DFT results

| formula | space group | functional | result |
|---|---|---|---|
| Al$_2$Li$_3$O$_6$V | C2/m | r²SCAN+U | electron DOS effective mass 11 m_0; effective density of states in the conduction band at 300 K 9.3e+20 cm⁻³; energy offset of the next same-spin conduction band 1.10 eV; hole effective mass m$_p$* 5.8 m_0; hole density-of-states effective mass 7.1 m_0; effective valence band density of states (300 K) 4.7e+20 cm⁻³ |
| Br$_6$RbSrTm | P$\bar{3}$1c | r²SCAN+rVV10 | electron DOS effective mass 7.3 m_0; effective density of states in the conduction band at 300 K 5e+20 cm⁻³; energy difference between the first and second conduction bands 0.00 eV; hole effective mass m$_p$* 5.4 m_0; hole density-of-states effective mass 11 m_0; effective valence band density of states (300 K) 9.7e+20 cm⁻³ |
| MnPo$_4$SnTl$_2$ | I$\bar{4}$2m | r²SCAN+rVV10 | electron DOS effective mass 0.44 m_0; effective density of states in the conduction band at 300 K 7.2e+18 cm⁻³; energy offset of the next same-spin conduction band 0.15 eV; hole effective mass m$_p$* 0.50 m_0; hole density-of-states effective mass 0.60 m_0; effective valence band density of states (300 K) 1.2e+19 cm⁻³ |
| ZnNiP2O7 | P-1 | r²SCAN+U | electron DOS effective mass 9.8 m_0; effective density of states in the conduction band at 300 K 7.6e+20 cm⁻³; energy offset of the next same-spin conduction band 0.05 eV; hole effective mass m$_p$* 26 m_0; hole density-of-states effective mass 16 m_0; effective valence band density of states (300 K) 1.7e+21 cm⁻³ |
| HoRb$_2$S$_4$Y | P2/m | r²SCAN+rVV10 | electron DOS effective mass 1.2 m_0; effective density of states in the conduction band at 300 K 3.2e+19 cm⁻³; energy difference between the first and second conduction bands 0.01 eV; hole effective mass m$_p$* 0.88 m_0; hole density-of-states effective mass 1.8 m_0; effective valence band density of states (300 K) 6e+19 cm⁻³ |
| Br$_6$NiSr$_2$ | P2$_1$/c | r²SCAN+U+rVV10 | electron DOS effective mass 13 m_0; effective density of states in the conduction band at 300 K 1.2e+21 cm⁻³; energy offset of the next same-spin conduction band 0.04 eV; hole effective mass m$_p$* 8.3 m_0; hole density-of-states effective mass 12 m_0; effective valence band density of states (300 K) 9.9e+20 cm⁻³ |
| Br$_3$PbRb | Pnma | r²SCAN+rVV10 | electron DOS effective mass 1.6 m_0; effective density of states in the conduction band at 300 K 5e+19 cm⁻³; energy difference between the first and second conduction bands 0.00 eV; hole effective mass m$_p$* 1.9 m_0; hole density-of-states effective mass 3.1 m_0; effective valence band density of states (300 K) 1.4e+20 cm⁻³ |
| CeKS$_4$Si | P2$_1$/m | r²SCAN+rVV10 | electron DOS effective mass 9.4 m_0; effective density of states in the conduction band at 300 K 7.2e+20 cm⁻³; energy offset of the next same-spin conduction band 0.00 eV; ΔE from CBM to opposite-spin CBM 0.77 eV; hole effective mass m$_p$* 17 m_0; hole density-of-states effective mass 10 m_0 |
| Hg$_2$NaO$_4$Os | I$\bar{4}$m2 | r²SCAN+rVV10 | electron DOS effective mass 7.9 m_0; effective density of states in the conduction band at 300 K 5.6e+20 cm⁻³; energy offset of the next same-spin conduction band 0.32 eV; hole effective mass m$_p$* 17 m_0; hole density-of-states effective mass 11 m_0; effective valence band density of states (300 K) 9.5e+20 cm⁻³ |
| Na2SnGeP2 | P3m1 | r²SCAN+rVV10 | electron DOS effective mass 1.1 m_0; effective density of states in the conduction band at 300 K 3e+19 cm⁻³; energy difference between the first and second conduction bands 0.76 eV; hole effective mass m$_p$* 0.47 m_0; hole density-of-states effective mass 2.8 m_0; effective valence band density of states (300 K) 1.2e+20 cm⁻³ |
| Rb2SeO4 | Pnma | DFT (r2SCAN) | electron DOS effective mass 0.54 m_0; effective density of states in the conduction band at 300 K 1e+19 cm⁻³; energy difference between the first and second conduction bands 0.86 eV; hole effective mass m$_p$* 12 m_0; hole density-of-states effective mass 8.8 m_0; effective valence band density of states (300 K) 6.5e+20 cm⁻³ |
| Ag4(SO4)Te | P213 | DFT (r2SCAN) | electron DOS effective mass 0.35 m_0; effective density of states in the conduction band at 300 K 5.2e+18 cm⁻³; energy difference between the first and second conduction bands 1.53 eV; hole effective mass m$_p$* 5.2 m_0; hole density-of-states effective mass 14 m_0; effective valence band density of states (300 K) 1.4e+21 cm⁻³ |
| MgO$_{12}$Si$_4$Ti$_2$ | P1 | r²SCAN+U | electron DOS effective mass 12 m_0; effective density of states in the conduction band at 300 K 1e+21 cm⁻³; energy offset of the next same-spin conduction band 0.11 eV; hole density-of-states effective mass 20 m_0; effective valence band density of states (300 K) 2.2e+21 cm⁻³; valence-band separation E$_{v1}$ − E$_{v2}$ within the VBM spin channel 0.44 eV |
| Rb3VO3S | P21/m | DFT (r2SCAN) | electron DOS effective mass 6.6 m_0; effective density of states in the conduction band at 300 K 4.3e+20 cm⁻³; energy difference between the first and second conduction bands 0.00 eV; hole effective mass m$_p$* 16 m_0; hole density-of-states effective mass 13 m_0; effective valence band density of states (300 K) 1.2e+21 cm⁻³ |
| NaIn2F7 | Cmmm | DFT (r2SCAN) | electron DOS effective mass 0.48 m_0; effective density of states in the conduction band at 300 K 8.5e+18 cm⁻³; energy difference between the first and second conduction bands 3.21 eV; hole effective mass m$_p$* 5.2 m_0; hole density-of-states effective mass 18 m_0; effective valence band density of states (300 K) 2e+21 cm⁻³ |
| Zr2ON2 | P1 | DFT (r2SCAN) | electron DOS effective mass 0.75 m_0; effective density of states in the conduction band at 300 K 1.6e+19 cm⁻³; energy difference between the first and second conduction bands 0.62 eV; hole effective mass m$_p$* 1.8 m_0; hole density-of-states effective mass 3.6 m_0; effective valence band density of states (300 K) 1.7e+20 cm⁻³ |